Simulation summary

PBEsol gives orthorhombic Fe2NiIrGe8 (space group Immm, orthorhombic) a volume of 17.3 Å³/atom.

vdW-DF-cx predicts that orthorhombic NaCu3ZrSe2S2 (space group Cmm2, orthorhombic) has a volume of 21.7 Å³/atom.